Computed values

## U2RuPt3Si4 in P-4m2
DFT-r2SCAN results
number of electrons in occupied 5d states per Pt atom: 8.8
occupied Pt 5d band center relative to the Fermi level: -4.85 eV
number of electrons in occupied 3p states per Si atom: 2.7
occupied Si 3p band center relative to the Fermi level: -4.19 eV

## orthorhombic Sc2Cu2Ge3 in Cmcm, no. 63
DFT-r2SCAN results
abs. cross section per particle volume (small sphere in water, 400–700 nm): 11 μm²/μm³
abs. cross section per particle volume (small sphere in water, 700–1350 nm): 4.8 μm²/μm³

## Bi2CoPdO6 in P21/c
r2SCAN+U results
maximum local spin magnetic moment μ_spin within a sphere: 2.55 μB
energy of the most stable non-altermagnetic spin configuration with respect to the most stable altermagnetic one: -5.8 meV per magnetic atom

## double perovskite Sr2GaTaO6 in Fm-3m, no. 225
DFT-HSE06 results
computed Eg: 5.59 eV